First-principles data

## Mg3RuPd2InPb2 (Amm2), on the lattice of Mg3RuPd2InGe2
PBEsol results
G_VRH: 45.85 GPa
VRH Young's modulus: 126.0 GPa
Poisson's ratio (Hill): 0.374
longitudinal wave speed cL in a polycrystal: 4.731 km s⁻¹
transverse sound velocity vt of the polycrystalline aggregate: 2.122 km s⁻¹
Debye temperature derived from elastic moduli: 279.4 K

## NiAgIr3 (Cm)
MACE-MPA-0 (machine-learned potential) results
G_VRH: 91.84 GPa
VRH Young's modulus: 243.6 GPa
Poisson's ratio (Hill): 0.326
longitudinal wave speed cL in a polycrystal: 4.559 km s⁻¹
transverse sound velocity vt of the polycrystalline aggregate: 2.315 km s⁻¹
Debye temperature derived from elastic moduli: 317.5 K

## Al₂C₂Cr₃Nb (P3m1, no. 156)
SevenNet-l3i5 (machine-learned potential) results
G_VRH: 63.79 GPa
VRH Young's modulus: 169.4 GPa
C11: 234.2 GPa
C12: 125.3 GPa
C13: 118.9 GPa
C33: 285.9 GPa

## Mn₂SeTe (P3m1, no. 156)
r2SCAN results
remark: not the ground state
G_VRH: 13.39 GPa
VRH Young's modulus: 36.74 GPa
C11: 66.51 GPa
C12: 39.95 GPa
C13: 36.02 GPa
C33: 71.92 GPa

## CrHf₂Zn (P4/mmm, no. 123)
MACE-MPA-0 (machine-learned potential) results
G_VRH: 49.40 GPa
VRH Young's modulus: 128.1 GPa
C11: 171.3 GPa
C12: 62.50 GPa
C13: 84.88 GPa
C33: 135.4 GPa

## La2SnI2 (R-3m)
PET-OMat-S+D3(BJ) (machine-learned potential) results
G_VRH: 11.19 GPa
VRH Young's modulus: 28.27 GPa
C11: 39.67 GPa
C12: 11.34 GPa
C13: 12.27 GPa
C33: 29.57 GPa

## H₂Mg₂O₃ (P3̄m1, no. 164)
rev-vdW-DF2 results
G_VRH: 38.72 GPa
VRH Young's modulus: 96.77 GPa
C11: 207.0 GPa
C12: 58.91 GPa
C13: 8.30 GPa

## InSe₄Zr₂ (P2/m, no. 10)
MACE-MPA-0 (machine-learned potential) results
G_VRH: 18.46 GPa
VRH Young's modulus: 45.29 GPa
Poisson's ratio (Hill): 0.227
longitudinal wave speed cL in a polycrystal: 3.208 km s⁻¹
transverse sound velocity vt of the polycrystalline aggregate: 1.906 km s⁻¹
Debye temperature derived from elastic moduli: 205.4 K

## MgGeTeO6 (P312), on the lattice of CdGeTeO6
r2SCAN results
G_VRH: 47.97 GPa
VRH Young's modulus: 119.9 GPa
C11: 254.4 GPa
C12: 92.65 GPa
C13: 10.12 GPa

## Co₃CuN (Pm3̄m, no. 221)
PET-OMat-S (machine-learned potential) results
G_VRH: 85.38 GPa
VRH Young's modulus: 221.6 GPa
C11: 334.2 GPa
C12: 107.0 GPa
C44: 70.42 GPa
Poisson's ratio (Hill): 0.298

## Au₈GaZn₂ (C2/m, no. 12)
MACE-MPA-0 (machine-learned potential) results
G_VRH: 14.09 GPa
VRH Young's modulus: 40.43 GPa
Poisson's ratio (Hill): 0.435
longitudinal wave speed cL in a polycrystal: 2.824 km s⁻¹
transverse sound velocity vt of the polycrystalline aggregate: 0.958 km s⁻¹
Debye temperature derived from elastic moduli: 125.0 K

## AsPbRh₂ (Pmc2₁, no. 26)
MACE-MPA-0 (machine-learned potential) results
G_VRH: 34.85 GPa
VRH Young's modulus: 93.72 GPa
Poisson's ratio (Hill): 0.344
longitudinal wave speed cL in a polycrystal: 3.697 km s⁻¹
transverse sound velocity vt of the polycrystalline aggregate: 1.801 km s⁻¹
Debye temperature derived from elastic moduli: 226.3 K